- K2PdPoSe (Imm2), (010) surface: r2SCAN+rVV10 surface energy σ 0.4 J/m^2
- Ac₂BiO₂ (112) (Cmce, #64): r2SCAN surface energy σ 0.8 J/m^2
- CrNbO₄ (401̄) (C2/m, #12): r2SCAN+U surface energy σ 1.1 J/m^2
- Ca₂MgPd₃ (022̄1) (R3̄m, #166): r2SCAN surface energy σ 1.0 J/m^2